According to PBE+D3(BJ), WMoS3Te in P3m1 (+2% biaxial strain in the (0001) plane) has a computed Eg (direct) of 0.972 eV.